amorphous SiO2 surface with an OH density of 4.1 nm⁻², reaction O-H* + O-BCl2* → (O)2BCl* + HCl (later ligand exchange; following O-H* + BCl3 → O-BCl2* + HCl; the grafted B is bonded to one O and one OH of the surface), 1.45 nm² cell / transition-state theory on HSE06-D3(BJ)//r²SCAN+rVV10 (remark: r2SCAN+rVV10 missed its lab check on barriers; one patch of a glass that a learned potential made) / log10 of the rate constant in s⁻¹ at 100 °C: 5.4 / log10 of the rate constant in s⁻¹ at 200 °C: 7.0 / log10 of the rate constant in s⁻¹ at 300 °C: 8.1 / log10 of the rate constant in s⁻¹ at 400 °C: 8.8